crystal  symmetry  case  functional  remark  principal ²⁹Si hyperfine value (smallest in size) [MHz]  principal ²⁹Si hyperfine value (middle in size) [MHz]  principal ²⁹Si hyperfine value (largest in size) [MHz]
4H-SiC  P63mc  F on C's site next to Sc on Si's site, 4H polytype, charge +1, spin 1/2, on the hexagonal site of C and the quasi-cubic site of Si, about Cs symmetry, nucleus: Si with 3 C at 1.85 to 1.86 Å, with the most spin  HSE06 hybrid DFT  the isotropic part lacks core polarization  -137  -139  -316